First-principles data

With r²SCAN, we obtain for ZrRhZn2 (Pmmn) an absorption of a small sphere in water (400 to 700 nm) of 14 μm²/μm³ and an absorption of a small sphere in water (700 to 1350 nm) of 3.9 μm²/μm³.
With r²SCAN, we obtain for LaSbO (C2/m) a nearest neighbours (La–O) of 2.41 Å and a nearest neighbours (Sb–Sb) of 2.89 Å.
Calculations on Ca8Ir2Cu (Cm) with r²SCAN (remark: metallic, and in good metals electrons carry most of the heat) yield a bulk over shear modulus of 2.22, a longitudinal sound speed of 3.54 km/s, a transverse sound speed of 1.88 km/s, a mean sound speed of 2.10 km/s, a Debye temperature of 202 K and a minimum lattice thermal conductivity of 0.43 W/(m K).
Calculations on CsYSiS4 (P21) with r2SCAN+rVV10 yield an electrons per atom (filled shells, Cs 5p) of 6.0, a band centre from the valence band top (filled shells, Cs 5p) of -7.31 eV, an electrons per atom (filled shells, Y 4d) of 1.7, an electrons per atom (filled shells, Si 3p) of 2.2, an electrons per atom (filled shells, S 3p) of 4.8 and a band centre from the valence band top (filled shells, S 3p) of -1.76 eV.